We ran r²SCAN+rVV10 with HSE06 band edges on a germanium antisite on the selenium site in β-GeSe2 (on the 4e position, fractional coordinates 0.17, 0.02, 0.19) and found that its zero phonon line (electron capture at charge +2) is 1.76 eV, its relaxation energy (electron capture at charge +2) is 0.69 eV, its mean phonon energy (electron capture at charge +2) is 10 meV, its lower bound on the Huang Rhys factor (electron capture at charge +2) is 66.9, its classical barrier to nonradiative capture (electron capture at charge +2) is 0.41 eV and its emission peak if radiative (electron capture at charge +2) is 1.06 eV. We ran r²SCAN+rVV10 with HSE06 band edges on a missing phosphorus atom in ordered KMgAs0.5P0.5 (space group P4mm) and found that its zero phonon line (electron capture at charge +2) is 1.77 eV, its relaxation energy (electron capture at charge +2) is 0.36 eV, its mean phonon energy (electron capture at charge +2) is 28 meV, its lower bound on the Huang Rhys factor (electron capture at charge +2) is 12.8, its classical barrier to nonradiative capture (electron capture at charge +2) is 1.36 eV and its emission peak if radiative (electron capture at charge +2) is 1.41 eV. When cobalt in an interstitial position in B-Ta2O5 is calculated with HSE06 (remark: further charges may be stable), the zero phonon line (hole capture at charge +1) is 3.71 eV, the relaxation energy (hole capture at charge +1) is 1.16 eV, the mean phonon energy (hole capture at charge +1) is 57 meV, the lower bound on the Huang Rhys factor (hole capture at charge +1) is 20.4, the classical barrier to nonradiative capture (hole capture at charge +1) is 1.40 eV and the emission peak if radiative (hole capture at charge +1) is 2.55 eV. When sulfur-site chlorine in orthorhombic SiS2 (space group Ibam) is calculated with r²SCAN+rVV10 with HSE06 band edges, the zero phonon line (hole capture at charge 0) is 2.00 eV, the relaxation energy (hole capture at charge 0) is 1.32 eV, the mean phonon energy (hole capture at charge 0) is 26 meV, the lower bound on the Huang Rhys factor (hole capture at charge 0) is 50.8, the classical barrier to nonradiative capture (hole capture at charge 0) is 0.09 eV and the emission peak if radiative (hole capture at charge 0) is 0.68 eV.